{"formula": "Ga2AlP2As", "sg": "I-4m2", "case": "at 4 GPa", "xc": "BLYP", "calculated band gap [eV]": 1.6}
{"formula": "AgCNS", "sg": "C2/c", "case": "+4.5% shear strain between [010] and [100]", "xc": "GGA-PBEsol", "energy relative to the unstrained cell [meV/atom]": 1.888, "shear stress [GPa]": 0.770}
{"formula": "AlB4P3As2", "sg": "R3m", "xc": "r²SCAN", "volume [Å³ per atom]": 14}
{"formula": "IrRu4MoNb2", "sg": "P4/mmm, #123", "xc": "MACE-MPA-0 (machine-learned potential)", "formation energy [eV per atom]": -0.1}